Simulation summary

Calculations on orthorhombic TiCoMo in No. 74 with PBEsol yield a B0 of 212 GPa.
With PET-OMAD-S (machine-learned potential), we obtain for rhombohedral BaBiO3 in No. 148 (applied [1-100]–[0001] shear of +3.38%) (remark: doubtful: the cells may differ in a second way, such as a distortion that only some of them made, so their differences needn't come from the stated change) a lowest zone-center optical phonon frequency (negative if imaginary) of 51.27 cm-1.
With WC, we obtain for hexagonal TaInS2 in No. 187 (uniaxially strained by -1.2% along [0001]) an average volume per atom of 20.1 Å³ per atom.
With LDA, we obtain for tetragonal BiScO2S in No. 99 (remark: doubtful: it includes the strain energy of another functional's geometry) an E_form of -2.29 eV atom⁻¹.